Computed values

Calculations on MgFe5V6O24 in P1 with r²SCAN+U yield a density ρ of 3.53 g cm⁻³ and a decomposition energy (negative if stable) of 28 meV atom⁻¹. Calculations on monoclinic Cd2Zn2PSeSBr in Pc with r2SCAN yield a magnetization M of 0.00 μ_B/atom. Calculations on tetragonal Ca3LaFe8As8 in P4/mmm with r2SCAN yield a density ρ of 5.81 g cm⁻³, a decomposition energy (negative if stable) of 25 meV atom⁻¹, a cohesive energy of the solid of 4.14 eV atom⁻¹ and a density of states at the Fermi level of 0.29 per eV per atom. With r²SCAN+U, we obtain for tetragonal MgVO2 in I4_1/amd a bulk modulus K of 177 GPa. Calculations on monoclinic GaSb2S4Cl in P2_1/m with r²SCAN+rVV10 yield a density ρ of 3.88 g cm⁻³, a decomposition energy (negative if stable) of 39 meV atom⁻¹ and a cohesive energy of the solid of 3.33 eV atom⁻¹. Calculations on a (001)-oriented surface of monoclinic Ho3Pt2 in C2/m with r2SCAN yield a workfunction of 3.43 eV. Calculations on tetragonal V6TcRu in I4/mmm with r2SCAN yield a volume per atom of 13.2 Å³/atom. With r²SCAN+rVV10, we obtain for a (100)-oriented surface of orthorhombic CsAgTe in Cmcm a surface energy of 0.21 J/m². With r²SCAN+rVV10, we obtain for Ni2Pd4AgAu3 in Pmma a formation energy of -0.06 eV atom⁻¹. Calculations on monoclinic SiO2 in C2/m with r²SCAN+rVV10 yield a formation energy of -3.01 eV atom⁻¹. In experiments on SiO2 (alpha quartz, P3121), the formation enthalpy is -3.1471 eV/atom. With r2SCAN, we obtain for a (0001)-oriented surface of trigonal Si3AsH6 in P-3 an ionisation energy of 6.58 eV. Calculations on hafnon (HfSiO4) with r2SCAN yield a r2SCAN electronic dielectric constant of 3.70. In experiments on HfSiO4 (phase not stated), the electronic permittivity is 3.8.